Crystal, Symmetry, System, Method, Atomic volume [Å3/atom]
HfTiGe2Si2, F222, +0.8% biaxial strain in the (010) plane, GGA-PBEsol, 16